Computed values

crystal & system & method & remark & result \\
\hline
Ni(iPr-amd)2 adsorbed on Ni/Si-terminated NiSi(111) precovered with 2.6 Si per nm² & 1.54 nm² cell, iPr-amd: N,N'-diisopropylacetamidinate & rev-vdW-DF2 & the surface itself rearranges; the layer rearranges into a higher form than its reference, and a lower one may exist & shortest bond from adsorbate Ni to surface Si 2.31 Å; shortest bond from adsorbate Ni to surface Ni 2.59 Å; shortest bond from adsorbate N to surface Si 1.82 Å; longest C-C bond length within the adsorbate 1.53 Å; longest C-N bond length within the adsorbate 1.51 Å; longest Ni-N bond length within the adsorbate 2.17 Å \\
Ni(acac) adsorbed on Si-terminated NiSi2(111) & acac: acetylacetonate & rev-vdW-DF2 & - & shortest bond from adsorbate Ni to surface Si 2.28 Å; shortest bond from adsorbate Ni to surface Ni 2.61 Å; shortest bond from adsorbate C to surface Si 2.43 Å; shortest bond from adsorbate O to surface Si 1.68 Å; Ni-C bond length within the adsorbate 2.08 Å; longest C-C bond length within the adsorbate 1.52 Å \\